Calculated properties

Calculations on cubic Rh3Sn [Pm-3m, cubic] with r²SCAN yield a bulk modulus K of 223 GPa.
With r²SCAN, we obtain for Cs2AgBiBr6 [Fm-3m] a bulk modulus K of 25 GPa. In experiments on it, the bulk modulus is 27.3 GPa.
With r²SCAN, we obtain for cubic TaFeP [F-43m, cubic] a bulk modulus K of 234 GPa.
With r²SCAN, we obtain for orthorhombic TaReCo2B2 [Pmn21, orthorhombic] (without spin polarization) a bulk modulus K of 340 GPa.
Calculations on LaMgIrIn4 [P4/mmm] with r²SCAN yield a bulk modulus K of 75 GPa.
With r2SCAN+rVV10, we obtain for monoclinic NaLiB2O4 [P21/c, monoclinic] a bulk modulus K of 66 GPa.
Calculations on GdPd2Al3 [P6/mmm] with GGA-PBE yield a bulk modulus K of 111 GPa.
Calculations on Ir2RuSi [I4/mcm] with r²SCAN yield a bulk modulus K of 308 GPa.
With r2SCAN+rVV10, we obtain for α-VO(SO4) [P4/n, tetragonal] a bulk modulus K of 69 GPa.
With r²SCAN, we obtain for Li4Mg3O5 [R-3m] a bulk modulus K of 125 GPa.
With r²SCAN, we obtain for V3AlN [Pm-3m] a bulk modulus K of 168 GPa.
Calculations on TiMo2C3 [P-3m1] with r²SCAN yield a bulk modulus K of 318 GPa.
With r²SCAN, we obtain for tetragonal YCo2B2C [I4/mmm, tetragonal] a bulk modulus K of 191 GPa.
Calculations on hexagonal RhPtGe [P-62m, hexagonal] with r²SCAN yield a bulk modulus K of 208 GPa.
Calculations on trigonal Mg2Zr2C [P-3m1, trigonal] with r²SCAN yield a bulk modulus K of 77 GPa.
With GGA-PBE, we obtain for La4ScMg3 [Cmmm] a bulk modulus K of 35 GPa.